First-principles data

FeAlGe in P4/nmm, +4.5% shear strain between [110] and [001]
functional: LAK
DOS within ~0.2 eV of EF: 0.482 states/eV per atom

antiperovskite Co3MgC
functional: r2SCAN meta-GGA
remark: doubtful: the cell isn't fully relaxed
DOS within ~0.2 eV of EF: 1.199 states/eV per atom
degree of spin polarisation around EF: -74.54 %
highest spin magnetic moment among all atomic sites: 1.358 Bohr magnetons

HfTi2Cu3 in P-3m1, in the HfTi2Zn3 lattice
functional: DFT-LDA
DOS within ~0.2 eV of EF: 1.311 states/eV per atom
degree of spin polarisation around EF: 4.33 %
highest spin magnetic moment among all atomic sites: 0.544 Bohr magnetons

Mo2WB6 in R-3m
functional: DFT (PBEsol)
DOS within ~0.2 eV of EF: 0.356 states/eV per atom

Sr2LiSi in Amm2, in the Sr2CuSi lattice
functional: PBEsol+SOC
DOS within ~0.2 eV of EF: 0.706 states/eV per atom
Fermi velocity averaged over the Fermi surface: 2.591 10⁵ m/s

Pd2In3 in P-3m1, +1.2% uniaxial strain along [0001]
functional: optB88-vdW
DOS within ~0.2 eV of EF: 0.326 states/eV per atom
uniaxial stress (tension positive): 1.234 GPa

LuAuGe in P63mc, under uniaxial strain of -1% in the [1-100] direction
functional: optB88-vdW
DOS within ~0.2 eV of EF: 0.189 states/eV per atom

Hf2WPt in Fm-3m
functional: r2SCAN meta-GGA
DOS within ~0.2 eV of EF: 0.229 states/eV per atom
Fermi velocity averaged over the Fermi surface: 4.474 10⁵ m/s
orientationally averaged unscreened plasma frequency: 2.922 eV
directionally averaged resistivity–mean free path product: 31.33 10⁻¹⁶ Ω m²

AgSeF6 in Fm-3m, in the AgTeF6 lattice
functional: HSE06 hybrid DFT
DOS within ~0.2 eV of EF: 0.262 states/eV per atom

Sc2TiAlO in P4/mmm
functional: WC
DOS within ~0.2 eV of EF: 0.732 states/eV per atom

Ti2VMoN2 in Imm2, -3% uniaxial strain along [001], other dimensions held
functional: r²SCAN+rVV10
DOS within ~0.2 eV of EF: 0.636 states/eV per atom
strain energy: 9.110 meV per atom
uniaxial stress (tension positive): -8.340 GPa

Sn4Pb in I4/m
functional: DFT-LDA
remark: doubtful
DOS within ~0.2 eV of EF: 0.500 states/eV per atom

MgY2Sc in P4/mmm
functional: HSE06 hybrid DFT
DOS within ~0.2 eV of EF: 0.904 states/eV per atom
Fermi velocity averaged over the Fermi surface: 2.386 10⁵ m/s
isotropic shear modulus μ (Hill approximation): 25.42 GPa
polycrystalline Young's modulus (Hill): 64.07 GPa
elastic tensor component C11: 70.51 GPa
elastic tensor component C12: 23.86 GPa

TaPd in P4/nmm
functional: DFT-LDA
DOS within ~0.2 eV of EF: 0.573 states/eV per atom
Fermi velocity averaged over the Fermi surface: 4.413 10⁵ m/s

SrAuSn in P4/nmm
functional: r2SCAN meta-GGA
DOS within ~0.2 eV of EF: 0.549 states/eV per atom
orientationally averaged unscreened plasma frequency: 4.075 eV
bare in-plane plasma frequency ωp,ab: 4.829 eV
ħω_p,c: 1.784 eV
directionally averaged resistivity–mean free path product: 18.01 10⁻¹⁶ Ω m²
ρλ figure of merit for basal-plane transport: 12.87 10⁻¹⁶ Ω m²

Nb2PbC in P63/mmc
functional: WC
DOS within ~0.2 eV of EF: 0.453 states/eV per atom

InGa4N2As3 in R3m
functional: DFT-LDA
DOS within ~0.2 eV of EF: 0.096 states/eV per atom

PtLi2In in P4/mmm
functional: mBEEF
DOS within ~0.2 eV of EF: 0.316 states/eV per atom
Fermi velocity averaged over the Fermi surface: 8.655 10⁵ m/s

Heusler ZrPd2In
functional: HSE12
DOS within ~0.2 eV of EF: 0.505 states/eV per atom
Fermi velocity averaged over the Fermi surface: 5.122 10⁵ m/s

Sr2Ag in Pnnm, at p = 2 GPa
functional: AM05
DOS within ~0.2 eV of EF: 0.655 states/eV per atom

SrZnInAl2 in Imm2
functional: rSCAN
DOS within ~0.2 eV of EF: 0.215 states/eV per atom

ZnSb2 in Immm, in the MgSb2 lattice
functional: DFT (PBEsol)
DOS within ~0.2 eV of EF: 0.467 states/eV per atom

niobium disulfide (NbS2) in R-3m
functional: GFN1-xTB (tight binding)
DOS within ~0.2 eV of EF: 1.083 states/eV per atom
Fermi velocity averaged over the Fermi surface: 1.956 10⁵ m/s

TaRu3B in Pm-3m
functional: MS1
DOS within ~0.2 eV of EF: 0.248 states/eV per atom

Fe6ZnGe in P4/mmm, (001) plane strained biaxially by +1.6%, remaining dimensions unchanged
functional: DFT-LDA
DOS within ~0.2 eV of EF: 0.613 states/eV per atom
degree of spin polarisation around EF: -13.59 %
highest spin magnetic moment among all atomic sites: 2.400 Bohr magnetons

CrPt2Pd in P4/mmm
functional: r2SCAN meta-GGA
DOS within ~0.2 eV of EF: 1.278 states/eV per atom
Fermi velocity averaged over the Fermi surface: 3.047 10⁵ m/s
degree of spin polarisation around EF: 42.35 %
highest spin magnetic moment among all atomic sites: 3.246 Bohr magnetons

LaNiCuSi in P63mc, on the lattice of SrNiCuSi
functional: r2SCAN meta-GGA
DOS within ~0.2 eV of EF: 0.702 states/eV per atom

In2AlP3 in P-3m1
functional: WC
DOS within ~0.2 eV of EF: 0.488 states/eV per atom

RuCuAl2 in Cmme
functional: DFT (PBEsol)
DOS within ~0.2 eV of EF: 0.481 states/eV per atom

Ag4CaSb2 in R-3m
functional: vdW-DF-cx
DOS within ~0.2 eV of EF: 0.162 states/eV per atom

C15 TiCo2 in Fd-3m, under +5.4% shear between [001] and [110]
functional: SG4
DOS within ~0.2 eV of EF: 1.401 states/eV per atom
strain energy: 14.81 meV per atom
shear stress σs: 7.420 GPa

SrPdSb in P-6m2, under uniaxial strain of +1% in the [1-100] direction
functional: r²SCAN-L
DOS within ~0.2 eV of EF: 0.537 states/eV per atom
Fermi velocity averaged over the Fermi surface: 5.678 10⁵ m/s
strain energy: 0.764 meV per atom
uniaxial stress (tension positive): 0.825 GPa